compound & symmetry & case & functional & remark & result \\
\hline
SiN* on Ru(101̄5) & - & - & r2SCAN+rVV10//rev-vdW-DF2 & the same calculation in rev-vdW-DF2 missed its lab check & formation energy referenced to gas-phase NH₃, SiH₄ and H₂ -2.00 eV \\
Al(C₂H₅)I₂* → Al(C₂H₅)I* + I* on the Al-terminated Al₃Ta(110) surface & - & - & harmonic transition-state theory on rev-vdW-DF2 & this method missed its lab check on barriers & lg(k_fwd/s⁻¹) at 200 °C 9.3; lg(k_fwd/s⁻¹) at 300 °C 9.9; lg(k_fwd/s⁻¹) at 400 °C 10.3; log10 of the reverse rate coefficient in s⁻¹ per surface site at 300 °C, for unit coverages of the reacting species 11.6; log₁₀ of the surface reaction probability per collision from the gas phase at 300 °C 0.0 \\
beta-Si₃N₄ & P6₃/m & Rh replacing Si (RhSi), overall spin moment 0 μB when the defect charge is +1, 1 μB when it is 0 & DD-r2SCAN & such values missed their lab check & classical (Franck-Condon) emission energy for radiative electron capture at charge +1 4.67 eV; vertical optical ionization energy, electron to the conduction band, initial charge state 0 6.15 eV; vertical luminescence energy for valence-band hole capture, initial defect charge 0 0.81 eV; vertical valence-band-to-defect transition energy, initial charge +1 2.28 eV \\
dissociative electron attachment to gas-phase MoOBr₂ yielding MoBr₂⁻ + O & - & - & PBE0-D3(BJ)//ωB97X-D3(BJ) & not checked against measurements & minimum energy thermochemically required for the reaction at 0 K 3.83 eV \\